Computed values

A neutral S vacancy (next to 3 Sn) in SnPt3S2Se6 (P3m1) (36-atom cell) was studied in r2SCAN+D3(BJ)-ATM, where its electronic density of states near the Fermi level (within about 0.4 eV) equals 0.106 states/eV per atom.
A neutral Th vacancy in Th2Ga (I4/mcm) (24-atom cell) was studied in r2SCAN+D3(BJ)-ATM+SOC, where its electronic density of states near the Fermi level (within about 0.4 eV) equals 1.058 states/eV per atom.
Within DFT (PBEsol), a neutral Ti antisite on the Mo site in MoTi (Pm-3m) (32-atom cell) is found to have an average outward movement of the atoms coordinating the defect site of 0.040 Å and a largest host-atom relaxation distance of 0.055 Å.
TiSi2-type TiGe2(001) surface (11.0 Å film) was studied in DFT (r2SCAN), where its electronic density of states near the Fermi level (within about 0.2 eV) equals 0.680 states/eV per atom.
In2Ga2P3As (Amm2) was studied in DFT (PBEsol), where its volume per atom equals 23.3 Å³/atom.
CuIr (P4/mmm) was studied in DFT (PBEsol), where its out-of-plane (c-axis) ρλ product equals 5.399 10⁻¹⁶ Ω m² and its enthalpy of mixing ΔH_mix with respect to pure Fm-3m iridium and Fm-3m copper equals 282.4 meV atom⁻¹.
Substitutional Sb on the Sn site (next to 2 S and 4 Se) in a sheet of Sn2GeSSe5 (1 in 6) was studied in DFT (PBEsol) (remark: doubtful), where its cell spin magnetic moment equals 0.456 Bohr magnetons and its largest atomic spin magnetic moment equals 0.037 Bohr magnetons.
Within PW91, a 2D sheet of 3R-MoSe2 (5 layers) (remark: doubtful) is found to have an ionisation energy of 4.75 eV.